Calculated properties

Mo in the symmetric tilt Σ3(112)/[1-10] GB of fcc Rh, substituting for Rh 3.6 Å from the boundary plane, one solute atom per 0.71 nm² by r2SCAN meta-GGA (remark: this method missed its lab check) → segregation energy relative to a substitutional site in bulk Rh (negative = favorable segregation) 0.10 eV
Al at the Rh/β-Si3N4 coincidence phase boundary, (111) plane of Rh against (0001) plane of β-Si3N4, substituting on the most open Rh site, one solute atom per 1.56 nm², matched at 25:3 surface cells, rotated by 30°, Si3N4 strained by 2% and 2% by r2SCAN meta-GGA (remark: not checked against measurements; an idealized interface, with no sites tried inside the Si3N4) → segregation energy relative to a substitutional site in bulk Rh (negative = favorable segregation) -0.21 eV